First-principles data

- TmTl in #221: r2SCAN (remark: 4f levels left out) calculated band gap with spin-orbit coupling 0.00 eV
- Ni2SnTe2 in #194: r2SCAN+rVV10 calculated band gap with spin-orbit coupling 0.00 eV